Simulation summary

| Crystal | Space group | Method | Result |
|---|---|---|---|
| CuPd$_{9}$Sb$_{2}$ | P4/mmm | r2SCAN | reflectance (450 nm) 62 %; reflectance (550 nm) 64 %; reflectance (633 nm) 65 %; reflectance (650 nm) 65 % |
| Ir$_{2}$FeSr$_{2}$ | Immm | r2SCAN | calculated band gap with spin-orbit coupling 0.00 eV |
| Ba5Ge2Si | I4/mcm | r2SCAN | resistivity times mean free path along worst axis 178 ×10⁻¹⁶ Ω m² |
| Co$_{12}$HoB$_{6}$ | R$\bar{3}$m | r2SCAN | resistivity times mean free path along worst axis 17.3 ×10⁻¹⁶ Ω m²; spin polarisation of current 53 % |
| InMgSr$_{2}$ | P4/mmm | r2SCAN | nearest neighbours (Sr–In) 3.55 Å; nearest neighbours (Sr–Mg) 3.55 Å |
| PuAc$_{2}$LiS$_{5}$ | Cmc2$_{1}$ | r2SCAN | formation energy -2.25 eV/atom |
| Y$_{4}$GeSeS$_{2}$ | P2/m | r2SCAN | nearest neighbours (Y–S) 2.79 Å; nearest neighbours (Y–Ge) 2.82 Å; nearest neighbours (Y–Se) 2.89 Å |
| NbLiO$_{3}$ | R3m | r2SCAN | electron density of states mass 3.2 m_e; effective density of conduction states at 300 K 1.5e+20 per cm³; distance to the next conduction band 0.00 eV; hole mass 1.8 m_e; hole density of states mass 1.8 m_e; effective density of valence states at 300 K 6.1e+19 per cm³ |